Fe₈NiPt₃ (P2/m) by HISS → magnetic moment 2.3 μB per atom
ClHoS (Pmmn), +1.5% [001] uniaxial strain, lateral dimensions fixed by HSE06+D3(BJ) → magnetic moment 1.3 μB per atom
CuV2O6 (P-1) by TASK → magnetic moment 0.1 μB per atom
rhombohedral bismuth ferrite, under +1.8% shear between [0001] and [11-20] by LC-ωPBE → magnetic moment 0.0 μB per atom [experiment: BiFeO3 (perovskite): saturation moment per atom = 0.01 μB (in a saturating field, 5 K, weak ferromagnetism of canted antiferromagnet, epitaxial film, SQUID magnetometry)]
BaFeNiP₂ (F222) by BLYP → magnetic moment 0.0 μB per atom
AuCoCuSn (Ama2) by GGA-PBEsol → magnetic moment 0.2 μB per atom
VNi2Te6 (C2/m), at 1.5 GPa by rVV10 → magnetic moment 0.2 μB per atom
BeMnSe₂ (I-42d) by RS-DDH → magnetic moment 0.0 μB per atom